{"compound": "BiGaO3", "space_group": "Pmc2_1", "method": "r2SCAN", "bulk/shear modulus ratio": 1.82, "speed of sound (longitudinal) [km s⁻¹]": 4.62, "transverse acoustic velocity [km s⁻¹]": 2.60, "average elastic wave velocity vm [km s⁻¹]": 2.90, "Debye temp. [K]": 368, "κL,min [W/(m·K)]": 1.0}
{"compound": "UTiNb2O10", "space_group": "Fddd", "method": "HSE06", "computed minimum direct band gap [eV]": 4.20, "bandgap calculated with spin–orbit coupling (SOC) [eV]": 3.95, "computed SOC-corrected minimum direct gap [eV]": 3.98}
{"compound": "Y3Fe7B2", "space_group": "R-3m", "method": "r2SCAN", "computed energy band gap [eV]": 0.00}
{"compound": "TlBa2MnCl8", "space_group": "P-1", "method": "r²SCAN+U+rVV10", "average Bader volume of Tl [Å^3]": 34.6, "average Bader volume of Ba [Å^3]": 26.4, "average Bader volume of Mn [Å^3]": 9.5, "average Bader volume of Cl [Å^3]": 29.6}
{"compound": "MgZr5Ir6", "space_group": "Immm", "method": "r2SCAN", "R(450 nm) [%]": 46, "R(550 nm) [%]": 51, "R(633 nm) [%]": 57, "R(650 nm) [%]": 58}
{"compound": "C6H3CsN2O6", "space_group": "P-1", "method": "r²SCAN+rVV10", "second-order elastic constant C44 [GPa]": 17.0, "second-order elastic constant C55 [GPa]": 13.9, "second-order elastic constant C66 [GPa]": 7.2, "second-order elastic constant C14 [GPa]": 5.5, "second-order elastic constant C15 [GPa]": -3.3, "second-order elastic constant C16 [GPa]": 0.4}
{"compound": "Ag4ZnAl7", "space_group": "P-3m1", "method": "r2SCAN", "ε2 at 3 eV excluding the intraband (Drude) term": 14, "ε2 at 5 eV excluding the intraband (Drude) term": 2.5}
{"compound": "Y8InSe4", "space_group": "I4/m", "method": "r²SCAN+rVV10", "bare plasma frequency ωpl [eV]": 1.90, "RMS Fermi velocity [×10⁵ m/s]": 2.75, "product of resistivity and mean free path [×10⁻¹⁶ Ω m²]": 40.3, "minimum unscreened plasma frequency [eV]": 1.79, "ωp,max [eV]": 2.09, "product of resistivity and electron mean free path along the most favourable axis [×10⁻¹⁶ Ω m²]": 38.5}
{"compound": "BaY6Si3B6O24F2", "space_group": "P3m1", "method": "r2SCAN", "average Bader volume of Ba [Å^3]": 22.8, "average Bader volume of Y [Å^3]": 12.4, "average Bader volume of Si [Å^3]": 2.7, "average Bader volume of B [Å^3]": 1.2, "average Bader volume of O [Å^3]": 13.3, "average Bader volume of F [Å^3]": 14.5}
{"compound": "MgAg5Ga6", "space_group": "C2/m", "method": "r2SCAN", "worst-axis resistivity scaling figure of merit ρ0 × λ [×10⁻¹⁶ Ω m²]": 13.3}
{"compound": "KAc2US6", "space_group": "R3", "method": "r²SCAN+rVV10", "shortest U–S bond length [Å]": 2.62, "shortest Ac–S bond length [Å]": 2.92, "shortest K–S bond length [Å]": 3.00}
{"compound": "Ba8Ag2In3", "space_group": "Cmmm", "method": "r2SCAN", "computed energy band gap [eV]": 0.00}